GaAl$_3$P$_4$S$_{12}$Se$_4$ (P1, No. 1), +1% biaxial strain parallel to (001) by r2SCAN → effective mass of electrons 0.89 m_0